First-principles data

| Compound | Space group | System | Functional | Remark | Result |
|---|---|---|---|---|---|
| CdSnSeTe | No. 186 | - | AK13 | doubtful | average high-frequency dielectric constant 7.655; polarization-averaged long-wavelength refractive index 2.767 |
| Rh7Al | Fm-3m | -2.25% biaxial strain in the (001) plane, other dimensions held | r2SCAN meta-GGA | - | computed band gap Eg 0.00 eV |